DFT results

r2SCAN meta-GGA run on CdZn₂STe₂ (space group Cm), neutral Te vacancy defect (next to 1 Cd and 3 Zn), vs. pure elements, 36 atoms/cell finished: formation energy = 3.1 eV
PBE+D3(BJ) run on TiPt₂Se₆ (space group P3̄m1), neutral Se vacancy defect (site 1 of 3), vs. pure elements, 36 atoms/cell finished: formation energy = 2.0 eV
PBE+D3(BJ) run on Al₃As₃N₈ (space group Pm), neutral interstitial H atom, vs. pure elements, 28 atoms/cell (remark: doubtful: it includes the strain energy of another functional's geometry) finished: formation energy = -1.2 eV
PET-OMat-S (machine-learned potential) run on PZT 50/50 (space group P4mm), neutral Pb vacancy defect (site 2 of 2), vs. pure elements, 30 atoms/cell finished: formation energy = 4.5 eV
PBE+D3(BJ) run on fluorite-type strontium chloride, neutral Sr vacancy defect, 24-atom supercell, Sr-rich conditions (remark: doubtful: it includes the strain energy of another functional's geometry) finished: formation energy = 10.2 eV
DFT (PBEsol) run on LaBi₂FeO₆ (space group R3), neutral Fe-on-Bi antisite (site 1 of 2), vs. pure elements, 30 atoms/cell (remark: doubtful) finished: formation energy = 1.5 eV
MACE-MPA-0 (machine-learned potential) run on Cs₂HgO₂ (space group I4/mmm), neutral Cs vacancy defect, (001) biaxial strain ε = -2%, 25-atom cell, relative to the pure elements finished: formation energy = 2.1 eV
DFT (PBEsol) run on lithium hydride (space group R3̄m), neutral Li interstitial, -2.4% biaxial (111) strain, 54-atom supercell, H-rich conditions finished: formation energy = 3.7 eV